Simulation summary

Sr2Pd3Al4Si (P-4m2) / r²SCAN / number of electrons in occupied 4d states per Pd atom 9.4 / occupied Pd 4d band center relative to the Fermi level -3.63 eV / number of electrons in occupied 3p states per Al atom 2.2 / occupied Al 3p band center relative to the Fermi level -2.88 eV / number of electrons in occupied 3p states per Si atom 3.1 / occupied Si 3p band center relative to the Fermi level -3.43 eV
Cs2TcCl2F4 (C2/m) / r²SCAN+rVV10 / number of electrons in occupied 2p states per F atom 5.6 / occupied F 2p band centre relative to the VBM -3.87 eV
PbY2CdO6 (R3) / r²SCAN / number of electrons in occupied 4d states per Cd atom 10 / occupied Cd 4d band centre relative to the VBM -6.04 eV / number of electrons in occupied 2p states per O atom 5.0 / occupied O 2p band centre relative to the VBM -1.48 eV
Mg18Al11 (Cm) / r²SCAN / number of electrons in occupied 3p states per Al atom 3.1 / occupied Al 3p band center relative to the Fermi level -3.14 eV
Na4Cu(P3O9)2·4H2O (P-1) / r²SCAN+U / number of electrons in occupied 3d states per Cu atom 9.1 / occupied Cu 3d band centre relative to the VBM -2.68 eV / number of electrons in occupied 1s states per H atom 0.4 / occupied H 1s band centre relative to the VBM -6.68 eV / number of electrons in occupied 3p states per P atom 1.2 / occupied P 3p band centre relative to the VBM -5.64 eV
ErPaN2Se (I4mm) / r²SCAN / number of electrons in occupied 2p states per N atom 3.8 / occupied N 2p band centre relative to the VBM -2.31 eV / number of electrons in occupied 4p states per Se atom 4.7 / occupied Se 4p band centre relative to the VBM -1.72 eV
FrPbSn (P4/nmm) / r²SCAN / number of electrons in occupied 5p states per Sn atom 2.9 / occupied Sn 5p band center relative to the Fermi level -1.93 eV
TlAuSe (Imma) / r²SCAN+rVV10 / number of electrons in occupied 6s states per Tl atom 1.9 / occupied Tl 6s band center relative to the Fermi level -5.08 eV / number of electrons in occupied 6p states per Tl atom 1.2 / number of electrons in occupied 5d states per Au atom 9.5 / occupied Au 5d band center relative to the Fermi level -4.20 eV / number of electrons in occupied 4p states per Se atom 4.5